Computed values

Q: What does DFT (r2SCAN) give for B at the Σ7 [$\bar{1}$11] symmetric tilt boundary with a (321) boundary plane in bcc W (one impurity atom per 0.94 nm²) (remark: not checked against measurements)?
A: The free-surface segregation energy from an interstitial site in bulk W (negative if bound), solute left where the cleavage finds it is -2.71 eV.